Calculated properties

When Ag1 Hg1 I1 S1 (P2_12_12_1) is calculated with r2SCAN+rVV10, the field gradient Vzz (Ag) is -4.65 ×10²¹ V/m², the field gradient's asymmetry (Ag) is 0.58, the field gradient Vzz (S) is -10.1 ×10²¹ V/m², the field gradient's asymmetry (S) is 0.54, the quadrupole coupling size (S) is 16.9 MHz and the highest NQR line (S) is 8.87 MHz. When TiTaGaC (P-6m2) is calculated with DFT (r2SCAN), the field gradient Vzz (Ti) is 1.54 ×10²¹ V/m², the field gradient's asymmetry (Ti) is 0.00, the quadrupole coupling size (Ti) is 9.19 MHz, the highest NQR line (Ti) is 1.97 MHz, the field gradient Vzz (Ta) is 9.90 ×10²¹ V/m² and the field gradient's asymmetry (Ta) is 0.00. We ran r2SCAN+rVV10 on Ca3 Sb4 Zn2 (C2/m) and found that its field gradient Vzz (Zn) is 0.92 ×10²¹ V/m², its field gradient's asymmetry (Zn) is 0.93, its quadrupole coupling size (Zn) is 2.71 MHz and its highest NQR line (Zn) is 0.725 MHz. When AlCrTaO6 (P42nm) is calculated with r2SCAN+U, the field gradient Vzz (Al) is 0.43 ×10²¹ V/m², the field gradient's asymmetry (Al) is 0.10, the quadrupole coupling size (Al) is 1.54 MHz, the highest NQR line (Al) is 0.460 MHz, the field gradient Vzz (Cr) is -8.69 ×10²¹ V/m² and the field gradient's asymmetry (Cr) is 0.27. When Cd1 F12 Fr2 Zn3 (R-3m) is calculated with DFT (r2SCAN), the field gradient Vzz (Fr) is -1.69 ×10²¹ V/m², the field gradient's asymmetry (Fr) is 0.00, the field gradient Vzz (Cd) is 2.00 ×10²¹ V/m², the field gradient's asymmetry (Cd) is 0.00, the field gradient Vzz (Zn) is -0.70 ×10²¹ V/m² and the field gradient's asymmetry (Zn) is 0.27. When Ta4W3Pd (Pmmm) is calculated with DFT (r2SCAN), the field gradient Vzz (Pd) is 7.12 ×10²¹ V/m², the field gradient's asymmetry (Pd) is 0.44, the quadrupole coupling size (Pd) is 114 MHz and the highest NQR line (Pd) is 32.9 MHz. When Cu3P (P-3m1) is calculated with DFT (r2SCAN), the field gradient Vzz (P) is -0.83 ×10²¹ V/m² and the field gradient's asymmetry (P) is 0.00. When Nb1 O12 P4 (C2/c) is calculated with DFT (r2SCAN), the field gradient Vzz (Nb) is 6.27 ×10²¹ V/m², the field gradient's asymmetry (Nb) is 0.05, the quadrupole coupling size (Nb) is 48.5 MHz and the highest NQR line (Nb) is 8.09 MHz.